Compound; System; Functional; Remark; e²qQ/h for ²⁵Mg [MHz]; Voronoi spin population of the atom [electrons]
rock-salt MgO; Ga_Mg-V_Mg complex, charge 0, spin 1/2, about Cs symmetry, nucleus: Mg with 6 O at 2.01 to 2.23 Å, 2.23 Å from the atom with the most spin; DD-PBE0 on HSE06 geometries; HSE06, which gave the structure, may spread the hole too far; 6.83; 0.010